crystal; symmetry; method; result
C13H22O2; Cc, #9; r²SCAN+rVV10; "electron effective mass for density of states calculations 7.4 m₀; conduction band effective density of states Nc at room temperature 5e+20 cm^-3; energy difference between the first and second conduction bands 0.00 eV; hole effective mass 5.8 m₀; hole DOS mass mdh 5.3 m₀; NV (300 K) 3e+20 cm^-3"
Cs2KP; P63/mmc, #194; r²SCAN+rVV10 shifted to the HSE06 gap; "refractive index n (λ → ∞) 2.61; ε_inf 6.80; refractive index at a wavelength of 589 nm 2.68; birefringence in the long-wavelength limit 0.036; Δn(589 nm) 0.787; direct-transition absorption onset at α = 1 × 10⁴ cm⁻¹ 1.21 eV"